{"formula": "a free-standing (001) film of 8 cation layers cut from polar orthorhombic (Pca21) ZrO2", "case": "polar axis c, with 2 H2O taken up on each face per 27 Å² cell, faces named by its polarization as cut", "xc": "one-shot HSE06 on r²SCAN+rVV10 orbitals and geometries", "remark": "not checked against measurements; the film left that phase as it relaxed, and what it became depends on the search; sensitive to the arrangement of H; the k-mesh can miss a band edge", "ionisation potential at the negatively polarised face [eV]": 5.99, "χ (P⁻ surface) [eV]": 0.54}